formula	symmetry	theory	real part of the relative permittivity at 633 nm	ε$_2$ at 633 nm
NbBe3	R-3m	r²SCAN	2.6	20